Computed values

Crystal & System & Functional & Reaction entropy at 298 K and 1 bar [J/(mol K)] & Zero-point contribution to the reaction enthalpy [kJ/mol] \\
\hline
protonolysis reaction BBr$_{2}$I(g) + HI(g) → BBrI$_{2}$(g) + HBr(g) & - & ωB97X-D3(BJ) & -0.2 & 0.9 \\
protonolysis reaction AlH(CH$_{3}$)(OH)(g) + H$_{2}$O(g) → AlH(OH)$_{2}$(g) + CH$_{4}$(g) & - & ωB97X-D3(BJ) & -18.5 & 4.2 \\
the gas-phase ligand exchange SiCl(CH2CH3)2(CH3) + Zn(C2H5)2 → SiCl(CH2CH3)3 + Zn(C2H5)(CH3) & - & ωB97X-D3(BJ) & -7.9 & -0.4 \\
the gas-phase ligand exchange Sc(Me-amd)Cp2 + BH3 → ScHCp2 + BH2N(C(CH3)(NCH3))(CH3) & Me-amd: N,N'-dimethylacetamidinate & ωB97X-D3(BJ) & 23.2 & 5.4 \\
gas-phase reaction of Pt(CH$_{3}$)$_{2}$(COD) and SiH$_{2}$I$_{2}$ yielding Pt(CH$_{3}$)(COD)I and SiH$_{2}$ICH$_{3}$ & cod: 1,5-cyclooctadiene & ωB97X-D3(BJ) & 6.9 & 2.0 \\
protonolysis reaction TaBr$_{5}$(g) + CH$_{3}$CH$_{2}$OH(g) → Ta(CH$_{3}$CH$_{2}$O)Br$_{4}$(g) + HBr(g) & - & ωB97X-D3(BJ) & -6.7 & -10.1 \\
gas-phase abstraction step [Ni(dmap)2] + CH$_{3}$ → [Ni(CH$_{3}$N(CH$_{3}$)CH$_{2}$CH(CH$_{2}$)O)(dmap)] + CH$_{4}$ & dmap: 1-dimethylamino-2-propoxide & ωB97X-D3(BJ) & 9.5 & 0.0 \\
gas-phase protolysis W((CH3)3CN)2(N(CH3)2)2 + HI → W((CH3)3CN)2(N(CH3)2)I + HN(CH3)2 & - & ωB97X-D3(BJ) & 21.7 & 17.2 \\